layered hexagonal AlN alloyed with Zn and Si (16.7% and 16.7% of the cation sublattice, respectively), flat layers imposed, epitaxial constraint: wurtzite-phase (0001), biaxial strain +1%, single quasirandom configuration, Al₃₂Zn₈Si₈N₄₈
functional: PBEsol
remark: not checked against measurements
energy relative to the wurtzite film: 405.5 meV per formula unit

hydroxylated α-Al₂O₃(0001) slab bearing 15.3 bridging OH per square nanometer of surface, band of the C-H stretch of CH bonded to two C and Ru (4 modes per cell) at the reacting site after the step O-H* + Ru(EtCp)2 → O-Ru(EtCp)* + EtCpH, in-plane cell area of 1.4 nm²
functional: r²SCAN+rVV10
remark: the product may have lower forms
mean length of the stretching bonds: 1.083 Å
Cartesian force constant between the bond's two atoms (along the bond): 33.1 eV/Å²

reactant adduct in the vapor-phase protolysis step TiBr₄ + CH₃SH → Ti(CH₃S)Br₃ + HBr, 2S+1 = 1
functional: PBE0-D3(BJ)//ωB97X-D3(BJ)
remark: not checked against measurements
enthalpy at 298 K relative to the separated reactants: -37.9 kJ/mol

reactant complex of the gas-phase abstraction Co(tmeda)Cl2 + Cl → Co(CH3N(CH3)CH2CHN(CH3)CH3)Cl2 + HCl, triplet; tmeda: tetramethylethylenediamine
functional: ωB97M-V//ωB97X-D3(BJ)
remark: not checked against measurements
enthalpy at 298 K relative to the separated reactants: -91.1 kJ/mol

pyridine adsorbed on α-quartz SiO2(0001) with 9.7 F per nm², undissociated, 0.70 molecules/nm²
functional: r²SCAN+rVV10
shortest bond from adsorbate N to surface Si: 2.05 Å

HCOOH* decomposition to COOH* + H* over Mo(110) in the presence of coadsorbed ethylcyclopentadienyl (EtCp) at 2.3 nm⁻², in-plane cell area 1.75 nm²
functional: RPBE//rev-vdW-DF2
remark: the barrier may be far too high, as the path may not begin at the reactant's lowest pose
activation barrier from the adsorbed reactant: 0.68 eV
reverse activation barrier from the separately adsorbed products: 0.62 eV

reaction Ru(dmbd)(CO)3* → Ru(CO)3* + dmbd* on Ru(10-15) precovered with 1.2 dmbd per nm², 1.69 nm² cell, dmbd: 2,3-dimethylbutadiene
functional: r²SCAN+rVV10//rev-vdW-DF2
remark: the same calculation in rev-vdW-DF2 missed its lab check on clean surfaces' barriers; the clean surface was searched harder than the layer
energy of the transition state less that on the clean surface, both relative to the gas: 0.62 eV

Mo₃Al (Pm-3n), substitutional In on the Al site
functional: optB86b-vdW on r²SCAN geometries
remark: not checked against measurements
solution energy (against bulk In and bulk Al): 1.66 eV